DFT results

ZrNbGa2Sb2 in P4mm
functional: HSE06
formation energy: -0.43 eV/atom

MgPtCu2 in P4/mmm
functional: r2SCAN
formation energy: -0.39 eV/atom

MgAl2S4 in P-42m
functional: PBEsol
formation energy: -1.18 eV/atom

Cu5In in P-62m
functional: MS-B86bl
density of states within about 0.2 eV of the Fermi level: 0.293 states/eV per atom

cubic perovskite CsMgCl3 in Pm-3m, external pressure of 1 GPa
functional: PBEsol
remark: without LO-TO splitting
highest zone-center phonon: 268 cm-1

rhombohedral Sb2Te3 in R-3m, shear strain of +2.4% between the [11-20] and [0001] directions
functional: r²SCAN+D3(BJ)
theoretical band gap: 0.29 eV
lab value: unstrained Sb2Te3 (rhombohedral, R-3m): band gap = 0.3 eV

Lu2GaAl2N5 in I-4m2
functional: r2SCAN
static dielectric constant: 10.2

Mg4STe3 in Cm
functional: HSE06
electron effective mass: 0.23 m_e